1. bare Ru(0001) surface, bis(ethylcyclopentadienyl)ruthenium adsorbed on a full inhibitor layer of pyridine (bound by pyridine → pyridine*; 2.5 per nm²), 1.57 nm² supercell, gas pressure 10 Pa: transition-state theory on rev-vdW-DF2//r2SCAN+rVV10 (remark: not checked against measurements; with estimated vibrations) log10 θ_mol,eq (fractional, non-reactive) at 250 °C -7.5
2. amorphous Si3N4 film surface with NH2 and NH site densities of 4.3 and 4.3 nm⁻², respectively, MoCl5 adsorbed on a full inhibitor layer of octylphosphonic acid (bound by OctPO3H2 + NH2* → PC8H18O3* + NH3; 4.3 per nm²), 1.16 nm² supercell, gas pressure 10 Pa: transition-state theory on HSE06-D3(BJ)//r2SCAN+rVV10 (remark: not checked against measurements; one patch of a glass that a learned potential made; the slab has a lower form; with estimated vibrations) log10 θ_mol,eq (fractional, non-reactive) at 400 °C -9.1